First-principles data

| formula | symmetry | theory | room-temperature resistivity [uOhm cm] |
|---|---|---|---|
| Lu3Si5H | P-62m | r²SCAN | 30 |
| HfMoB2 | No. 38 | PBEsol | 16 |
| Pd2CuZn | No. 225 | PBEsol | 3 |
| AuCu3-type ScIn3 | No. 221 | PBEsol | 14 |
| LiRuP | No. 129 | PBEsol | 22 |
| Cs2Cd2SnSb | No. 99 | r²SCAN | 57 |
| L12 Mg3In | No. 221 | r²SCAN | 6 |
| SrPdSi3 | No. 107 | r²SCAN | 23 |
| LaPt5 | No. 191 | r²SCAN | 22 |
| SrPdPtH3 | No. 107 | r²SCAN | 42 |
| Sc3SnN | No. 221 | r²SCAN | 33 |
| La2Al2I | No. 194 | r²SCAN | 33 |
| nickel beryllide | No. 221 | PBEsol | 7 |
| ScSn | I41/amd | PBEsol | 21 |
| LaPdSn | No. 189 | PBEsol | 46 |
| ZrNbGe2Sb2 | No. 99 | PBEsol | 26 |
| LaRhH3 | No. 221 | PBEsol | 15 |
| SrIn2 | P63/mmc | r²SCAN | 43 |
| BaRh2Si2 | I4/mmm | PBEsol | 18 |
| NbMoH4 | No. 123 | r²SCAN | 19 |
| NiZn3 | No. 139 | r²SCAN | 9 |
| Li2PtP | No. 166 | r²SCAN | 20 |
| ordered LiMg0.5Zn0.5 | No. 216 | r²SCAN | 9 |
| C15 TaV2 | - | r²SCAN | 110 |
| Ac2Al2I | No. 166 | r²SCAN | 29 |
| V6ReGa | No. 200 | r²SCAN | 47 |
| KCu2S2 | No. 164 | PBEsol | 39 |
| KZn4SnAs2 | No. 187 | PBEsol | 50 |
| BiThTe | P4/nmm | r²SCAN | 23 |
| YAl2Si2 | P-3m1 | r²SCAN | 15 |
| NaCa2Cu6Ge6 | No. 139 | r²SCAN | 13 |
| Sr2BeGa2Si | No. 187 | r²SCAN | 37 |